[r2SCAN-D4//ωB97X-D3(BJ)] gaseous BMe(OEt), name: ethoxo(methyl)boron (remark: not checked against measurements): VIE = 7.38 eV, ionization energy (adiabatic) = 5.70 eV, adiabatic electron affinity (AEA) = -0.03 eV, vertical detachment energy (VDE) of the anion = 0.23 eV
[HSE06-D3(BJ)//r2SCAN+rVV10] hydroxylated monoclinic HfO2(-111), with 2.3 terminal OH and 2.3 bridging OH per nm², reaction O-H* + AlCl3 → O-AlCl2* + HCl (first ligand exchange), slab area 1.31 nm² per cell (remark: r2SCAN+rVV10 missed its lab check on barriers; other bonds change too; the saddle covers only part of the step; the saddle may be that of another motion): activation barrier (from the start of the path) = 0.01 eV, barrier height measured from the separated reactants = -2.29 eV, overall energy barrier including desorption (largest rise from any state to a subsequent one) = 1.40 eV